r²SCAN+SOC gives the YRh2Zn4 (100) surface (P4_2/mnm, no. 136) (slab thickness = 3.7 Å) (remark: doubtful: it includes the strain energy of another functional's geometry) a surface energy of 1.49 J/m2. PBEsol predicts that the AuAg5 (10-10) surface (P-62m, no. 189) (slab thickness = 12.9 Å) has a surface energy of 1.15 J/m2. HSE06 gives the Pt4Cu3Al (100) surface (C2/m, no. 12) (slab thickness = 5.9 Å) (remark: doubtful: it includes the strain energy of another functional's geometry) a surface energy of 1.87 J/m2. HSE12 gives the LaPd2GeSb (110) surface (P4/nmm, no. 129) (slab thickness = 8.9 Å) (remark: doubtful: it includes the strain energy of another functional's geometry) a surface energy of 1.12 J/m2. HSE06 predicts that the La3NTeSe (010) surface (P2_1/m, no. 11) (slab thickness = 8.4 Å) (remark: doubtful: it includes the strain energy of another functional's geometry) has a surface energy of 0.82 J/m2. MACE-MPA-0 (machine-learned potential) gives the RbLiWO4 (100) surface (I-4, no. 82) (slab thickness = 5.8 Å) a surface energy of 0.27 J/m2. MACE-MPA-0 (machine-learned potential) gives the UCuPO (100) surface (P4/nmm, no. 129) (slab thickness = 3.7 Å) a surface energy of 1.03 J/m2. PBEsol gives the (010) surface of AgAl3 (Pmmn) (8.0 Å film) a surface energy of 1.15 J/m2. r2SCAN predicts that the (101) surface of MnFe2F8 (I-42m) (13.0 Å film) (remark: not the ground state) has a surface energy of 0.58 J/m2. PBEsol gives the YScTe3 (010) surface (P2_1/m, no. 11) (slab thickness = 4.2 Å) a surface energy of 0.46 J/m2. r²SCAN+D4 predicts that the RaSb2O6 (11-20) surface (P-31m, no. 162) (slab thickness = 8.0 Å) has a surface energy of 1.25 J/m2. AM05 predicts that the CaTaGe (101) surface (P4/nmm, no. 129) (slab thickness = 14.3 Å) (remark: doubtful: it includes the strain energy of another functional's geometry) has a surface energy of 1.84 J/m2. MEAM (force field) gives the L12 FePd3 (311) surface (slab thickness = 4.6 Å) a surface energy of 2.00 J/m2. rev-vdW-DF2 predicts that the Mg2Rh3In (101) surface (P4/mmm, no. 123) (slab thickness = 11.9 Å) (remark: doubtful: it includes the strain energy of another functional's geometry) has a surface energy of 1.93 J/m2. PBEsol gives the (100) surface of IrGeSe (P21) (11.2 Å film) a surface energy of 1.03 J/m2. r2SCAN gives the Ru3Co2Cu (010) surface (Amm2, no. 38) (slab thickness = 5.2 Å) (remark: doubtful: it includes the strain energy of another functional's geometry) a surface energy of 2.65 J/m2. r2SCAN gives the MnPdNiGa (100) surface (I-4m2, no. 119) (slab thickness = 7.6 Å) a surface energy of 1.65 J/m2. r2SCAN predicts that the Mg6AuGa (100) surface (I4/mmm, no. 139) (slab thickness = 12.3 Å) has a surface energy of 0.67 J/m2. vdW-DF3-opt1 gives the SrAu3Sn2 (110) surface (C2/m, no. 12) (slab thickness = 9.2 Å) (remark: doubtful: it includes the strain energy of another functional's geometry) a surface energy of 0.77 J/m2. MEAM (force field) gives the Co4Pd3 (010) surface (Immm, no. 71) (slab thickness = 8.8 Å) a surface energy of 2.03 J/m2. HSE06 predicts that the Ir2CoNi (100) surface (I-4m2, no. 119) (slab thickness = 5.4 Å) (remark: doubtful: it includes the strain energy of another functional's geometry) has a surface energy of 1.39 J/m2. r2SCAN predicts that the Ag7Cu2 (100) surface (C2/m, no. 12) (slab thickness = 8.6 Å) has a surface energy of 1.27 J/m2. vdW-DF-C09 predicts that the Zr4CoAg (110) surface (P4/mmm, no. 123) (slab thickness = 9.0 Å) (remark: doubtful: it includes the strain energy of another functional's geometry) has a surface energy of 2.11 J/m2. r²SCAN+rVV10 gives the (100) surface of YNiSiN (P4/nmm) (5.4 Å film) a surface energy of 2.08 J/m2. r2SCAN predicts that the AuCu5 (100) surface (Cmmm, no. 65) (slab thickness = 9.2 Å) has a surface energy of 1.62 J/m2. HSE06 gives the Sr2SnO2S2 (010) surface (C2/m, no. 12) (slab thickness = 9.5 Å) a surface energy of 0.75 J/m2. HSE06 gives the CaScTiPt2 (100) surface (I-4m2, no. 119) (slab thickness = 6.6 Å) (remark: doubtful: it includes the strain energy of another functional's geometry) a surface energy of 1.37 J/m2. r²SCAN+rVV10 gives the (11-20) surface of Ti3MoC4 (R-3m) (6.1 Å film) a surface energy of 3.73 J/m2. HSE06 gives the (001) surface of Ti8ZnSb2 (C2/m) (6.4 Å film) (remark: doubtful: it includes the strain energy of another functional's geometry) a surface energy of 1.65 J/m2. HSE06 gives the Ir2PdGa3 (101) surface (P4/mmm, no. 123) (slab thickness = 8.4 Å) (remark: doubtful: it includes the strain energy of another functional's geometry) a surface energy of 1.85 J/m2. r2SCAN gives the CoPd3Ni3 (11-20) surface (R3m, no. 160) (slab thickness = 6.5 Å) a surface energy of 1.83 J/m2. LDA gives the CaY2O2 (100) surface (I4/mmm, no. 139) (slab thickness = 9.7 Å) (remark: doubtful: it includes the strain energy of another functional's geometry) a surface energy of 0.87 J/m2.